LAK on r²SCAN+rVV10 geometries predicts that γ-InSe (R3m) with 3.12 at.% of the In sublattice occupied by Zn (5.3×10^20 cm^-3) (3D bulk layered phase, charge-neutral ordered dopants, site bonded to 3 Se and 1 In, lower half of its layer along z, undoped r2SCAN+rVV10 cell, 3m dopant site, no spin-orbit) (remark: the same calculation in HSE06 missed its lab check; another form is close in energy, and other methods may prefer it) has a calculated change in the band gap on doping (between the host-like band edges) of -0.051 eV. rev-vdW-DF2 gives N(CH3)2 adsorbed on Al-terminated Al3Ta(110) precovered with 8.6 O per nm² (1.4 nm² cell) (remark: the surface itself rearranges; the layer rearranges into a lower form than its reference; the search may have missed a lower arrangement of the layer) a shortest bond from adsorbate N to surface Al of 1.97 Å, a longest C-H bond length within the adsorbate of 1.10 Å and a C-N bond length within the adsorbate of 1.49 Å. RPBE ΔSCF on r²SCAN+rVV10 geometries predicts that a surface Mo atom (bonded to 10 Mo, and to Ti and Br of the adsorbate; level with the adsorbate-free surface's top heavy atom; one of 4 alike) beside reacted TiBr4 (split into Br2Ti (on Mo) and 2 × Br (on Mo)) on clean (110) surface of molybdenum (surface coverage 0.89 nm⁻²) (remark: its lab check passed, but had no case like this; other products may be lower) has a core-level Mo 3d5/2 binding energy (from the Fermi level, calibrated to one measured line) of 227.65 eV and a core-level Mo 3d5/2 binding-energy shift (relative to the substrate's own line) of -0.25 eV. r²SCAN on r²SCAN+rVV10 geometries predicts that an O atom (in a molecule with no bond to the surface; bonded to C and Hf; O-C 1.39 Å, O-Hf 1.93 Å; one of 3 alike) of intact adsorbed Hf(OMe)4 on Ru(0001) with one fcc-bound H atom per top-layer Ru atom (surface coverage 0.99 nm⁻²) (remark: the hole is probably overscreened in this small cell) has a Bader charge of O (with the core hole, counting its charge) of -0.71 e and an adsorbate's gain of Bader electrons with the core hole (which overstates the charge transfer) of 0.22. ωB97M-V/SMD//B3LYP-D4 predicts that the aqueous oxidation of the Si-Si bond of SiH3-SiH3 (a cluster model of silicon) by H2O2 with HCl (3 extra explicit H2O, preassociated etchant at 1 mol/L, multistep oxidation) (remark: this method missed its lab check) has an electronic energy of the reactant complex relative to the separated reactants of -12.1 kJ/mol, an electronic energy of the intermediate relative to the separated reactants (adduct) of 92.3 kJ/mol, an electronic energy of the second transition state relative to the separated reactants (Si-O forms, Si-Si breaks and O-O breaks) of 97.1 kJ/mol and an electronic energy of the product complex relative to the separated reactants of -532.6 kJ/mol. ωB97X-D3(BJ) predicts that the reactant-side complex in the gas-phase protolytic ligand exchange Al(CH3)2Cl + (CH3)3CNH2 → Al((CH3)3CNH)(CH3)Cl + CH4 (calculated as a singlet) has a H-C distance (bond that the reaction forms) of 3.03 Å and a H-C Mayer bond order (bond that the reaction forms) of 0.00. collision-limit rate theory on CCSD(T)//ωB97X-D3(BJ) gives the bimolecular gas-phase insertion step SiCl2 + Nb(CH3)3Cl2 → Nb(SiCl3)(CH3)3Cl (remark: the same calculation in ωB97M-V missed its lab check on rates; no saddle was found, and the real rate may be far lower; may be far slower at low pressure) a log10 of an upper bound on the rate constant in cm³ molecule⁻¹ s⁻¹ (100 °C, high-pressure limit) of -9.6, a log10 of an upper bound on the rate constant in cm³ molecule⁻¹ s⁻¹ (200 °C, high-pressure limit) of -9.5, a log10 of an upper bound on the rate constant in cm³ molecule⁻¹ s⁻¹ (300 °C, high-pressure limit) of -9.5 and a log10 of an upper bound on the rate constant in cm³ molecule⁻¹ s⁻¹ (400 °C, high-pressure limit) of -9.5. GGA-PBEsol gives Mn/Ta(110) (single adatom, 1.5% biaxial compression) (remark: the same calculation in r2SCAN+rVV10 missed its lab check on metal adatoms) an adsorption energy from the free atom (negative if bound) of -3.824 eV. PBEsol with a finer k-mesh on r²SCAN+rVV10 geometries predicts that a shorted capacitor of wurtzite Al0.67Sc0.33N (0001) between W(110) electrodes (10 cation planes thick, ordered alloy with zigzag chains of the rarer cation, bcc W strained to fit the film, abrupt single-domain model) (remark: the same calculation in r2SCAN+rVV10 missed its lab check; includes any change in the interface's bonding) has a change in the electron barrier on polarization switching (pointing away from the electrode minus toward it) of -0.46 eV. r²SCAN predicts that Ta diffusion via vacancies in Ru2Al3 in I4/mmm, No. 139 (begun from Ta on an Ru site and an Ru vacancy, lowest pair configuration with Ta relocated to an Al site) has a Bader charge of Ta (in the lowest state) of 1.16 e, a magnetic moment of Ta (in the lowest state) of 0 μB, a relaxation volume (in the lowest state) of 7.3 Å³, a shortest Ta-Ru distance (in the lowest state) of 2.57 Å and a shortest Ta-Al distance (in the lowest state) of 2.78 Å. DD-RSH-CAM gives Co on Si's site in Si2CN4 in Aea2 (remark: this method missed its lab check on levels) a zero phonon line (electron capture at charge -1) of 3.93 eV, a relaxation energy (electron capture at charge -1) of 0.84 eV, a mean phonon energy (electron capture at charge -1) of 126 meV, a lower bound on the Huang Rhys factor (electron capture at charge -1) of 6.7, a classical barrier to nonradiative capture (electron capture at charge -1) of 2.87 eV and an emission peak if radiative (electron capture at charge -1) of 3.10 eV. r²SCAN-D4/SMD//B3LYP-D4 predicts that the aqueous reaction of H3PO4 with SiF3–NHSiF3 (a molecular model of silicon nitride) to cleave the Si–N linkage (3 additional explicit H₂O, etchant at 1 mol L⁻¹, alternative pathway (associative) rather than the lowest found) (remark: this method missed its lab check; ωB97M-V's Si-N barriers are far below those from measured etch rates) has a Gibbs energy barrier at 25 °C (largest rise from the reactants or any minimum reached first) of 39.0 kJ/mol. HSE06 on r²SCAN geometries gives a Ga atom (bonded to 4 O; 4.00 Å from the defect) at an O vacancy holding two H (charge 0; as two H on metals; the missing O was bonded to 2 In and 2 Zn; nearest metals Zn at 1.8 Å, In at 2.2 Å, In at 2.4 Å, Zn at 2.6 Å and Ga at 3.3 Å) in a-In–Ga–Zn–O with cation ratio In:Ga:Zn = 1:1:2 (remark: such values missed their lab check; a learned potential made the glass) a quadrupole coupling C_Q of ⁷¹Ga of 16.1 MHz. r²SCAN gives Ir on B's site in BN in F-43m (remark: the spin is unsure) a unpaired electrons (charge +2) of 0.0, a unpaired electrons (charge +1) of 1, a unpaired electrons (charge 0) of 2, a unpaired electrons (charge -1) of 3, a unpaired electrons (charge -2) of 2 and a local moment on the Ir atom (charge +1, in its PAW sphere) of 0.51 μB. rev-vdW-DF2 gives the reaction Si3H8* → SiH3SiHSiH3* + H* on Ru/Si-terminated CsCl-type RuSi(110) precovered with 14.4 Si per nm² (0.97 nm² cell) (remark: this method missed its lab check on clean surfaces' barriers; the surface itself rearranges) an activation barrier from the adsorbed reactant of 0.61 eV, a reverse activation barrier from the separately adsorbed products of 1.13 eV and an energy of the transition state relative to the gas-phase reactant of 0.08 eV. B3LYP-D4/C-PCM with no outer waters predicts that the [Pt(NH2OH)2(H2O)2]2+ cation in aqueous media (square planar, singlet, ligand bound by 2 amine N, protonated at O on N ×2; ligand, in any protonation state: hydroxylamine) has a highest harmonic wavenumber of 3767 cm-1.